First-principles data

Task: estimate the ωB97X-D3(BJ) result for gaseous SeMe(tBu)⁻ (doublet, in loosely held pieces, anion of: (tert-butyl)(methyl)selenium) (remark: the ion is at best metastable).
Answer: ZPE 4.208 eV

Task: estimate the ωB97X-D3(BJ) result for gaseous S(OiPr)2⁺ (doublet, cation of: diisopropoxosulfur).
Answer: ZPE 5.417 eV

Q: What does ωB97X-D3(BJ) give for gaseous SbH2(NEt2)⁺ (doublet, cation of: (diethylamido)dihydridoantimony) (remark: the ion is at best metastable)?
A: The ZPE is 4.168 eV.

Task: estimate the ωB97X-D3(BJ) result for gaseous ScEt3 (name: triethylscandium).
Answer: ZPE 5.148 eV

Task: estimate the ωB97X-D3(BJ) result for gaseous IrCp(NCMe)⁺ (doublet, rearranged, cation of: (acetonitrile)(cyclopentadienyl)iridium).
Answer: ZPE 3.593 eV

Task: estimate the ωB97X-D3(BJ) result for gaseous GaMe2(iPr-amd) (name: (N,N'-diisopropylacetamidinato)dimethylgallium).
Answer: ZPE 8.650 eV

Task: estimate the ωB97X-D3(BJ) result for gaseous Co(EtCp)F⁺ (triplet, cation of: (ethylcyclopentadienyl)fluorocobalt) (remark: a ground state's spin is unsure).
Answer: ZPE 3.865 eV

Task: estimate the ωB97X-D3(BJ) result for gaseous MoCl4(thf)2⁻ (quartet, anion of: tetrachlorobis(tetrahydrofuran)molybdenum).
Answer: ZPE 6.655 eV

Q: What does ωB97X-D3(BJ) give for gaseous CoCp(C4H6)⁻ (doublet, rearranged, anion of: (butadiene)(cyclopentadienyl)cobalt) (remark: a ground state's spin is unsure)?
A: The ZPE is 4.573 eV.

Task: estimate the ωB97X-D3(BJ) result for gaseous MgCp(OSiMe3)⁺ (doublet, rearranged, cation of: (cyclopentadienyl)(trimethylsiloxo)magnesium).
Answer: ZPE 5.372 eV

Q: What does ωB97X-D3(BJ) give for gaseous V(OH)(OEt)3⁻ (triplet, anion of: triethoxo(hydroxo)vanadium)?
A: The ZPE is 6.038 eV.

Q: What does ωB97X-D3(BJ) give for gaseous MgCp(NHtBu)⁻ (doublet, anion of: (tert-butylamido)(cyclopentadienyl)magnesium) (remark: the ion is at best metastable)?
A: The ZPE is 5.998 eV.

Q: What does ωB97X-D3(BJ) give for gaseous Zr(NHtBu)(OMe)3⁺ (doublet, cation of: (tert-butylamido)trimethoxozirconium)?
A: The ZPE is 7.167 eV.

Q: What does ωB97X-D3(BJ) give for gaseous Hf(GeH3)(NMe2)3⁺ (doublet, cation of: tris(dimethylamido)(germyl)hafnium)?
A: The ZPE is 7.376 eV.

Task: estimate the ωB97X-D3(BJ) result for gaseous PMe2(NiPr2)⁺ (doublet, cation of: (diisopropylamino)dimethylphosphine).
Answer: ZPE 7.474 eV

Q: What does ωB97X-D3(BJ) give for gaseous BMe2(NC4H8)⁺ (doublet, cation of: dimethyl(pyrrolidino)borane)?
A: The ZPE is 5.351 eV.

Q: What does ωB97X-D3(BJ) give for gaseous LaCl2(NEt2)⁻ (doublet, anion of: dichloro(diethylamido)lanthanum)?
A: The ZPE is 3.790 eV.